Task: estimate the r2SCAN meta-GGA result for FeInF6 (R-3).
Answer: formation enthalpy -2.70 eV per atom

Task: estimate the r2SCAN meta-GGA result for CaMnCo3B4 (P-1).
Answer: maximum local magnetic moment 1.76 μB, volume magnetization μ0M 0.00 T, absolute DOS spin polarization at EF 0.0 % and energetic preference for ferromagnetism over the lowest-lying alternative ordering -26 meV per magnetic atom

Task: estimate the r2SCAN meta-GGA result for Hg3Se2Cl2 (I213).
Answer: formation enthalpy -0.57 eV per atom

Q: What does r2SCAN meta-GGA give for K3AgNiO3 (I4mm)?
A: The formation enthalpy is -1.09 eV per atom.

Task: estimate the r2SCAN meta-GGA result for Tl3GdO4 (R-3m).
Answer: density 10.16 g/cc, decomposition energy (negative if stable) 79 meV atom⁻¹ and E_coh 4.29 eV per atom

Q: What does r2SCAN meta-GGA give for Li3BiO4 (C2/m)?
A: The density is 5.96 g/cc, the decomposition energy (negative if stable) is 22 meV atom⁻¹ and the E_coh is 3.95 eV per atom.

Task: estimate the r²SCAN+rVV10 result for SrLuAuTe3 (Cmcm).
Answer: net magnetic moment μ 0.00 μB/atom

Task: estimate the r²SCAN+rVV10 result for Na2Sc2Sb2O (I4/mmm).
Answer: B0 67 GPa

Q: What does HSE06 hybrid DFT give for O3-NiO2?
A: The calculated band-gap energy is 2.56 eV.

Task: estimate the r2SCAN meta-GGA result for Na2ZnGe (Cmcm).
Answer: formation enthalpy -0.21 eV per atom

Q: What does HSE06 hybrid DFT give for Tl3SbS4 (I-43m)?
A: The calculated band-gap energy is 1.87 eV.

Task: estimate the HSE06 hybrid DFT result for Li2AgO2 (C2/m).
Answer: calculated band-gap energy 1.69 eV

Task: estimate the r2SCAN meta-GGA result for Cs5VP2Br2 (P42/mmc).
Answer: formation enthalpy -1.03 eV per atom

Q: What does DFT (PBE) give for Sc3Ir5Ga2 (R-3m)?
A: The atomic volume is 15.6 Å^3/atom.

Q: What does r²SCAN+U give for KScV3O5 (P2/m)?
A: The atomic volume is 11.5 Å^3/atom.

Task: estimate the DFT (PBE) result for SrWO4 (P6422).
Answer: calculated band-gap energy 4.68 eV